DFT results

Crystal	Space group	Case	Method	Remark	Computed electronic band gap [eV]
Ti2S3O	Amm2	-	DFT-LDA	-	0.00
GePb	F-43m, No. 216	at the lattice parameters of SnGe	TPSS	-	0.00
LaAgSeTe	R3m	at 4 GPa	DFT-LDA	doubtful: the cells may differ in a second way, such as a distortion that only some of them made, so their differences needn't come from the stated change	0.92
O7SiSnY2	Cm, No. 8	at the lattice parameters of Y2GeSiO7	BLYP+U	-	3.77
C6HfSi3Zr2	P31m, No. 157	-	SCAN	-	1.17
ordered AlAs0.5Sb0.5	R3m, No. 160	(11-20) plane strained biaxially by -1%	DFT-LDA	-	0.54
S4Se2W3	-	sheet	HSE06@PBE	-	2.39
O2W	P4_2/mnm, No. 136	at the lattice parameters of ZrO2	PW91	-	0.00